Within AM05, LiCu₃Si₂ (P3̄m1) is found to have a computed E_g of 0.00 eV.
Experimentally, GaInO3 (β-Ga2O3 type, C2/m) has a band gap of 3.3 eV (approximate). Within HSEsol, GaInO₃ (R3̄) is found to have a computed E_g of 3.32 eV.
Li₂AgSb (F4̄3m) was studied in GW (G0W0@PBE), where its computed E_g equals 0.56 eV.
Within HSE06@PBE, Zn₃HgTe₄ (P4̄3m) (P4̄3m configuration) is found to have a computed E_g of 1.57 eV.